Simulation summary

[HSE06 hybrid DFT] alpha-gallium(III) nitride, Al–F defect pair (Al_Ga–F_i) (remark: Al_Ga–F_i can rearrange into a lower defect): metastable (+/0) level relative to the valence band maximum = 0.74 eV, metastable donor ionization energy (+/0) = 2.46 eV, metastable acceptor ionization energy (0/−) = 0.68 eV, metastable (0/−) level's depth below the conduction band minimum = 2.52 eV
[HSE06 hybrid DFT] tetragonal Mg2HgZnS4 (110) [No. 121], HgZnS2 termination above S, from the bulk band edges: conduction band minimum below the vacuum level = 4.30 eV
[HSE06 hybrid DFT] MgSnAsP [I212121], Cr on Sn's site: acceptor ionization energy (0/−) = 0.90 eV, (0/−) level's depth below the conduction band minimum = 0.82 eV, (−/2−) level relative to the valence band maximum = 1.64 eV, (−/2−) level's depth below the conduction band minimum = 0.07 eV
[r²SCAN+rVV10 with HSE06 band edges] tetragonal ZrOTe [No. 129], Nb incorporated on the Zr sublattice (NbZr): emission linewidth at 300 K for electron capture by the +1 charge state = 0.27 eV